Calculated properties

potassium nickel palladium oxide (K₂NiPd₂O₆) (space group C2/m); r²SCAN+U; elastic stiffness constant C44: 29.8 GPa; elastic stiffness constant C55: 34.3 GPa; elastic stiffness constant C66: 70.3 GPa; elastic stiffness constant C15: -14.5 GPa; elastic stiffness constant C25: 15.4 GPa; elastic stiffness constant C35: 0.1 GPa